First-principles data

Compound	Functional	Remark	Result
R-3c Cr2O3(0001) on Fm-3m Na2Te(111)	r²SCAN+rVV10	-	ideal work of separation 1.10 J/m²; smallest cross-interface atomic separation 2.42 Å; interfacial dipole shift 1.09 eV
P212121 Ag2GeO3(010) on P42/mnm Bi2MgO6(101)	r²SCAN+rVV10	-	ideal work of separation 1.79 J/m²; smallest cross-interface atomic separation 1.79 Å; interfacial dipole shift -1.34 eV
sodium (100) [Im-3m] deposited on tantalum carbide (100) [Fm-3m]	r²SCAN+rVV10	-	ideal work of separation 0.809 J/m²; smallest cross-interface atomic separation 2.46 Å; work function difference (film minus the substrate) -1.02 eV
osmium (10-11) [P6_3/mmc] deposited on copper (110) [Fm-3m], fit 3	r²SCAN+rVV10	-	ideal work of separation 4.11 J/m²; smallest cross-interface atomic separation 2.39 Å; work function difference (film minus the substrate) 0.837 eV
vanadium aluminum carbide (0001) [P6_3/mmc] deposited on IrGe4 (0001) [P3_121]	r²SCAN+rVV10	-	ideal work of separation 3.96 J/m²; smallest cross-interface atomic separation 2.41 Å; work function difference (film minus the substrate) 0.253 eV
Zr3AlN (010) [Cmcm] deposited on thallium iodide (010) [Cmcm]	r²SCAN+rVV10	this method failed a lab check: work of separation	ideal work of separation 1.56 J/m²
protactinium nitride (111) [Fm-3m] deposited on SiC2N4 (111) [Pn-3m]	r²SCAN+rVV10	this method failed a lab check: work of separation	ideal work of separation 2.03 J/m²
silver indium selenide (101) [I-42d] deposited on lanthanum oxyselenide (0001) [P-3m1], fit 2	r²SCAN+rVV10	-	ideal work of separation 0.693 J/m²; smallest cross-interface atomic separation 2.09 Å; interfacial dipole shift 1.30 eV
Pnma SnS(100) on P21/m HfS3(001)	r²SCAN+rVV10	-	ideal work of separation 0.287 J/m²; smallest cross-interface atomic separation 3.45 Å; interfacial dipole shift 0.0356 eV
platinum diarsenide (100) [Pa-3] deposited on hafnium disulfide (0001) [P-3m1]	r²SCAN+rVV10	-	ideal work of separation 0.286 J/m²; smallest cross-interface atomic separation 2.73 Å; interfacial dipole shift -0.228 eV
HfPdSn (110) [F-43m] deposited on KPrS2 (10-14) [R-3m]	r²SCAN+rVV10	-	ideal work of separation 1.10 J/m²; smallest cross-interface atomic separation 2.50 Å; interfacial dipole shift 1.47 eV
terbium nitride (100) [Fm-3m] deposited on silicon (100) [Fd-3m]	r²SCAN+rVV10	-	ideal work of separation 1.40 J/m²; smallest cross-interface atomic separation 1.81 Å; interfacial dipole shift -2.25 eV
Pm-3m YPd3(111) on Pm-3m ScPd3(111)	r²SCAN+rVV10	-	ideal work of separation 3.71 J/m²; smallest cross-interface atomic separation 2.81 Å; work function difference (film minus the substrate) -0.381 eV
Fd-3m Ge(110) on F-43m BP(110)	r²SCAN+rVV10	-	ideal work of separation 2.16 J/m²; smallest cross-interface atomic separation 2.05 Å; interfacial dipole shift -0.602 eV
NbIr (100) [P4/mmm] deposited on bismuth oxytelluride (101) [I4/mmm], fit 3	r²SCAN+rVV10	this method failed a lab check: work of separation	ideal work of separation 2.53 J/m²
TbZn (100) [Pm-3m] deposited on PtSn (10-10) [P6_3/mmc], fit 3	r²SCAN+rVV10	-	ideal work of separation 2.79 J/m²; smallest cross-interface atomic separation 2.87 Å; work function difference (film minus the substrate) -1.47 eV
Pm-3m YbIn(100) on P4/nmm CuMnAs(001)	r²SCAN+rVV10	-	ideal work of separation 2.85 J/m²; smallest cross-interface atomic separation 2.66 Å; work function difference (film minus the substrate) -0.573 eV
I4/m XeIF7(001) on I4/mmm Ca2ZnN2(001)	r²SCAN+rVV10	-	ideal work of separation 6.76 J/m²; smallest cross-interface atomic separation 1.90 Å; interfacial dipole shift 6.20 eV
boron subphosphide (0001) [R-3m] deposited on scandium oxysulfide (0001) [P6_3/mmc]	r²SCAN+rVV10	-	ideal work of separation 1.94 J/m²; smallest cross-interface atomic separation 1.42 Å; interfacial dipole shift 1.50 eV
cadmium sulfide (110) [F-43m] deposited on Sr3SiO (100) [Pnma]	r²SCAN+rVV10	-	ideal work of separation 1.49 J/m²; smallest cross-interface atomic separation 2.49 Å; interfacial dipole shift 2.91 eV
lanthanum monosulfide (100) [Fm-3m] deposited on neodymium monotelluride (100) [Fm-3m]	r²SCAN+rVV10	-	ideal work of separation 0.708 J/m²; smallest cross-interface atomic separation 3.25 Å; work function difference (film minus the substrate) -0.992 eV
Pnma Sr2Si(001) on P21 AsS2(100)	r²SCAN+rVV10	-	ideal work of separation 1.83 J/m²; smallest cross-interface atomic separation 2.17 Å; interfacial dipole shift -2.18 eV
P6/mmm LaCu2(0001) on P63mc Ru7B3(0001)	r²SCAN+rVV10	-	ideal work of separation 3.88 J/m²; smallest cross-interface atomic separation 2.40 Å; work function difference (film minus the substrate) -0.371 eV
niobium nitride (10-11) [P-6m2] deposited on Pd3Te2 (010) [Cmcm]	r²SCAN+rVV10	-	ideal work of separation 2.94 J/m²; smallest cross-interface atomic separation 2.12 Å; work function difference (film minus the substrate) -1.00 eV